r²SCAN+rVV10 predicts that Pca2₁ HfO2 with 3.12% Nb on cation sites and 1.56% N on anion sites (zero pressure, one Hf31NbO63N SQS) has an effective coordination number of Nb of 6.3, a mean bond length of Nb of 2.054 Å, an effective coordination number of Hf of 6.8, a mean bond length of Hf of 2.132 Å, an effective coordination number of O of 3.4 and a mean bond length of O of 2.129 Å.